First-principles data

initially bare α-quartz SiO2(0001), closed by siloxane bridges, after adsorbing 0.7 HCl per nm², 1.44 nm² cell by r2SCAN+rVV10 (remark: a rebuilt layer, which a real surface needn't reach) -> number of back bonds broken in the simulation cell 1
gas-phase reaction Ir(MeCp)(cod) → Ir(MeCp) + cod, cod: 1,5-cyclooctadiene by RPBE//PBE0-D3(BJ) (remark: not checked against measurements) -> molar reaction enthalpy at 298 K 403.4 kJ mol⁻¹